ωB97M-V//ωB97X-D3(BJ) run on homogeneous gas-phase protolytic reaction between Ir(CH2CHCH2)(CO)3 and N2H4 producing Ir(NH2NH)(CO)3 and CH3CHCH2 finished: κ_Eckart (highest TS, 100 °C) = 3.8, κ_Eckart (highest TS, 200 °C) = 2.2, κ_Eckart (highest TS, 300 °C) = 1.7, κ_Eckart (highest TS, 400 °C) = 1.5
ωB97M-V//ωB97X-D3(BJ) run on gas-phase reaction Hf(N(CH3)2)3Cp + SiH(NH2)3 → HfH(N(CH3)2)2Cp + Si(NH2)3(N(CH3)2), second reactant: a molecular model of a hydride on nitride; surface modeled: silicon nitride finished: κ_Eckart (highest TS, 100 °C) = 1, κ_Eckart (highest TS, 200 °C) = 1, κ_Eckart (highest TS, 300 °C) = 1, κ_Eckart (highest TS, 400 °C) = 1
ωB97M-V//ωB97X-D3(BJ) run on gas-phase ligand exchange between MoOCl3 and BH3 to form MoH(O)Cl2 and BH2Cl finished: κ_Eckart (highest TS, 100 °C) = 1, κ_Eckart (highest TS, 200 °C) = 1, κ_Eckart (highest TS, 300 °C) = 1, κ_Eckart (highest TS, 400 °C) = 1
ωB97M-V//ωB97X-D3(BJ) run on gas-phase formation of Nb(SiH3)Cl4 and HCl from NbCl5 and SiH4 by silylation finished: κ_Eckart (highest TS, 100 °C) = 1, κ_Eckart (highest TS, 200 °C) = 1, κ_Eckart (highest TS, 300 °C) = 1, κ_Eckart (highest TS, 400 °C) = 1
ωB97M-V//ωB97X-D3(BJ) run on gas-phase ligand exchange between NbF5 and SiH(CH3)3 to form NbHF4 and SiF(CH3)3 finished: κ_Eckart (highest TS, 100 °C) = 1, κ_Eckart (highest TS, 200 °C) = 1, κ_Eckart (highest TS, 300 °C) = 1, κ_Eckart (highest TS, 400 °C) = 1
ωB97M-V//ωB97X-D3(BJ) run on the gas-phase oxidative addition Co(CH2CHCH2)(CO)2 + Si2H6 → Co(CH2CHCH2)(SiH3)2(CO)2 finished: κ_Eckart (highest TS, 100 °C) = 1, κ_Eckart (highest TS, 200 °C) = 1, κ_Eckart (highest TS, 300 °C) = 1, κ_Eckart (highest TS, 400 °C) = 1
ωB97M-V//ωB97X-D3(BJ) run on gas-phase oxidative addition Pt(CH3)2(cod) + Si2H6 → Pt(SiH3)2(CH3)2(cod), cod: 1,5-cyclooctadiene finished: κ_Eckart (highest TS, 100 °C) = 1, κ_Eckart (highest TS, 200 °C) = 1, κ_Eckart (highest TS, 300 °C) = 1, κ_Eckart (highest TS, 400 °C) = 1
ωB97M-V//ωB97X-D3(BJ) run on gas-phase silylation Ru(C2H5)Cp(CO)2 + SiH4 → Ru(SiH3)Cp(CO)2 + C2H6 finished: κ_Eckart (highest TS, 100 °C) = 1, κ_Eckart (highest TS, 200 °C) = 1, κ_Eckart (highest TS, 300 °C) = 1, κ_Eckart (highest TS, 400 °C) = 1
ωB97M-V//ωB97X-D3(BJ) run on the gas-phase reaction MoO2Br2 + SiF(OH)(OSiH3)2 → MoO(OSiF(OSiH3)2)(OH)Br2, second reactant: a molecular model of a silanol beside a fluoride; surface modeled: silica finished: κ_Eckart (highest TS, 100 °C) = 4.4, κ_Eckart (highest TS, 200 °C) = 2.3, κ_Eckart (highest TS, 300 °C) = 1.8, κ_Eckart (highest TS, 400 °C) = 1.5
ωB97M-V//ωB97X-D3(BJ) run on gas-phase protolysis MoH2Cp2 + N2H4 → MoH(NH2NH)Cp2 + H2 finished: κ_Eckart (highest TS, 100 °C) = 1.1, κ_Eckart (highest TS, 200 °C) = 1.1, κ_Eckart (highest TS, 300 °C) = 1, κ_Eckart (highest TS, 400 °C) = 1
ωB97M-V//ωB97X-D3(BJ) run on gas-phase formation of Al(SiH3)(CH3)2 and SiH3CH3 from Al(CH3)3 and Si2H6 by silylation finished: κ_Eckart (highest TS, 100 °C) = 1.1, κ_Eckart (highest TS, 200 °C) = 1, κ_Eckart (highest TS, 300 °C) = 1, κ_Eckart (highest TS, 400 °C) = 1
ωB97M-V//ωB97X-D3(BJ) run on gas-phase oxidative addition Ru(C2H5)Cp(CO) + CH3OH → RuH(C2H5)(CH3O)Cp(CO) finished: κ_Eckart (highest TS, 100 °C) = 1.9, κ_Eckart (highest TS, 200 °C) = 1.5, κ_Eckart (highest TS, 300 °C) = 1.3, κ_Eckart (highest TS, 400 °C) = 1.2
ωB97M-V//ωB97X-D3(BJ) run on homogeneous gas-phase protolytic reaction between Ir(CH2CHCH2)(CO)3 and CH3OH producing Ir(CH3O)(CO)3 and CH3CHCH2 finished: κ_Eckart (highest TS, 100 °C) = 2.8, κ_Eckart (highest TS, 200 °C) = 1.9, κ_Eckart (highest TS, 300 °C) = 1.5, κ_Eckart (highest TS, 400 °C) = 1.4
ωB97M-V//ωB97X-D3(BJ) run on the gas-phase ligand exchange MoF6 + BH3 → MoHF5 + BH2F finished: κ_Eckart (highest TS, 100 °C) = 1, κ_Eckart (highest TS, 200 °C) = 1, κ_Eckart (highest TS, 300 °C) = 1, κ_Eckart (highest TS, 400 °C) = 1
ωB97M-V//ωB97X-D3(BJ) run on gas-phase reaction SiCl3(CH2CH2CH3) + Si(NH2)4 → SiCl2(NH2)(CH2CH2CH3) + SiCl(NH2)3, second reactant: a molecular model of an amino group; surface modeled: silicon nitride finished: κ_Eckart (highest TS, 100 °C) = 1, κ_Eckart (highest TS, 200 °C) = 1, κ_Eckart (highest TS, 300 °C) = 1, κ_Eckart (highest TS, 400 °C) = 1
ωB97M-V//ωB97X-D3(BJ) run on gas-phase abstraction pathway from RhH(CO)4 + H to Rh(CO)4 + H2 finished: κ_Eckart (highest TS, 100 °C) = 1.1, κ_Eckart (highest TS, 200 °C) = 1.1, κ_Eckart (highest TS, 300 °C) = 1, κ_Eckart (highest TS, 400 °C) = 1
ωB97M-V//ωB97X-D3(BJ) run on gas-phase formation of SiH3SiF3 and HF from SiF4 and SiH4 by silylation finished: κ_Eckart (highest TS, 100 °C) = 2.4, κ_Eckart (highest TS, 200 °C) = 1.7, κ_Eckart (highest TS, 300 °C) = 1.4, κ_Eckart (highest TS, 400 °C) = 1.3
ωB97M-V//ωB97X-D3(BJ) run on TiI4 + CH3 → TiI3 + CH3I (abstraction, gas phase) finished: κ_Eckart (highest TS, 100 °C) = 1.2, κ_Eckart (highest TS, 200 °C) = 1.1, κ_Eckart (highest TS, 300 °C) = 1.1, κ_Eckart (highest TS, 400 °C) = 1
ωB97M-V//ωB97X-D3(BJ) run on homogeneous gas-phase protolytic reaction between SiHCl3 and (CH3)3CNH2 producing SiCl3NHC(CH3)3 and H2 finished: κ_Eckart (highest TS, 100 °C) = 7.3, κ_Eckart (highest TS, 200 °C) = 2.9, κ_Eckart (highest TS, 300 °C) = 2, κ_Eckart (highest TS, 400 °C) = 1.6
ωB97M-V//ωB97X-D3(BJ) run on the gas-phase ligand exchange SiHCl3 + Al(C2H5)3 → SiCl3CH2CH3 + AlH(C2H5)2 finished: κ_Eckart (highest TS, 100 °C) = 1, κ_Eckart (highest TS, 200 °C) = 1, κ_Eckart (highest TS, 300 °C) = 1, κ_Eckart (highest TS, 400 °C) = 1
ωB97M-V//ωB97X-D3(BJ) run on gas-phase abstraction Si(CH3)3(N(CH3)2) + OH → Si(CH2)(CH3)2(N(CH3)2) + H2O finished: κ_Eckart (highest TS, 100 °C) = 1, κ_Eckart (highest TS, 200 °C) = 1, κ_Eckart (highest TS, 300 °C) = 1, κ_Eckart (highest TS, 400 °C) = 1
ωB97M-V//ωB97X-D3(BJ) run on the gas-phase ligand exchange MoO2Cl2 + AlH(CH3)2 → MoH(O)2Cl + Al(CH3)2Cl finished: κ_Eckart (highest TS, 100 °C) = 1, κ_Eckart (highest TS, 200 °C) = 1, κ_Eckart (highest TS, 300 °C) = 1, κ_Eckart (highest TS, 400 °C) = 1
ωB97M-V//ωB97X-D3(BJ) run on gas-phase ligand exchange between SiF4 and AlH(CH3)2 to form SiHF3 and Al(CH3)2F finished: κ_Eckart (highest TS, 100 °C) = 1, κ_Eckart (highest TS, 200 °C) = 1, κ_Eckart (highest TS, 300 °C) = 1, κ_Eckart (highest TS, 400 °C) = 1
ωB97M-V//ωB97X-D3(BJ) run on gas-phase reaction MoO2Br2 + B(OH)(OSiH3)2 → MoO(OB(OSiH3)2)(OH)Br2, second reactant: a molecular model of boron's hydroxyl; surface modeled: silica finished: κ_Eckart (highest TS, 100 °C) = 2.2, κ_Eckart (highest TS, 200 °C) = 1.6, κ_Eckart (highest TS, 300 °C) = 1.4, κ_Eckart (highest TS, 400 °C) = 1.3
ωB97M-V//ωB97X-D3(BJ) run on homogeneous gas-phase protolytic reaction between GeH4 and HCOOH producing GeH3OCHO and H2 finished: κ_Eckart (highest TS, 100 °C) = 2, κ_Eckart (highest TS, 200 °C) = 1.5, κ_Eckart (highest TS, 300 °C) = 1.3, κ_Eckart (highest TS, 400 °C) = 1.2
ωB97M-V//ωB97X-D3(BJ) run on gas-phase reaction RuCp2 + Si(NH2)4 → Ru(NH2)Cp + Si(NH2)3(cyclo[CHCHCHCHCH]), second reactant: a molecular model of an amino group; surface modeled: silicon nitride (remark: another of the model's groups binds in the highest saddle, which may lie too low) finished: κ_Eckart (highest TS, 100 °C) = 1, κ_Eckart (highest TS, 200 °C) = 1, κ_Eckart (highest TS, 300 °C) = 1, κ_Eckart (highest TS, 400 °C) = 1
ωB97M-V//ωB97X-D3(BJ) run on gas-phase ligand exchange between RuF5 and SiH2Cl2 to form RuHF4 and SiHCl2F finished: κ_Eckart (highest TS, 100 °C) = 1, κ_Eckart (highest TS, 200 °C) = 1, κ_Eckart (highest TS, 300 °C) = 1, κ_Eckart (highest TS, 400 °C) = 1
ωB97M-V//ωB97X-D3(BJ) run on gas-phase formation of W(SiH3)F5 and HF from WF6 and SiH4 by silylation finished: κ_Eckart (highest TS, 100 °C) = 1.8, κ_Eckart (highest TS, 200 °C) = 1.4, κ_Eckart (highest TS, 300 °C) = 1.3, κ_Eckart (highest TS, 400 °C) = 1.2
ωB97M-V//ωB97X-D3(BJ) run on gas-phase reaction Si(CH3)3(N(CH3)2) + cyclo[OSiH2OSiH2OSiH2OSiH2] → Si(CH3)3(OSiH2OSiH2OSiH2OSiH2N(CH3)2), second reactant: a molecular model of a siloxane ring of four Si; surface modeled: silica finished: κ_Eckart (highest TS, 100 °C) = 1, κ_Eckart (highest TS, 200 °C) = 1, κ_Eckart (highest TS, 300 °C) = 1, κ_Eckart (highest TS, 400 °C) = 1
ωB97M-V//ωB97X-D3(BJ) run on homogeneous gas reaction in which MoCl4 oxidatively adds NH3 to afford MoH(NH2)Cl4 finished: Eckart κ(T) at T = 100 °C for the highest TS of the reaction on the singlet surface = 2.3, Eckart κ(T) at T = 200 °C for the highest TS of the reaction on the singlet surface = 1.7, Eckart κ(T) at T = 300 °C for the highest TS of the reaction on the singlet surface = 1.4, Eckart κ(T) at T = 400 °C for the highest TS of the reaction on the singlet surface = 1.3
ωB97M-V//ωB97X-D3(BJ) run on gas-phase reaction Si(CH3)3(OCH3) + Si(OH)2(OSiH3)2 → Si(CH3)3(OSi(OH)(OSiH3)2) + CH3OH, second reactant: a molecular model of a geminal silanol; surface modeled: silica finished: κ_Eckart (highest TS, 100 °C) = 1, κ_Eckart (highest TS, 200 °C) = 1, κ_Eckart (highest TS, 300 °C) = 1, κ_Eckart (highest TS, 400 °C) = 1
ωB97M-V//ωB97X-D3(BJ) run on formation of SiHF2SiCl3 from SiHCl3 and SiF2 via gas-phase insertion finished: κ_Eckart (highest TS, 100 °C) = 1.1, κ_Eckart (highest TS, 200 °C) = 1, κ_Eckart (highest TS, 300 °C) = 1, κ_Eckart (highest TS, 400 °C) = 1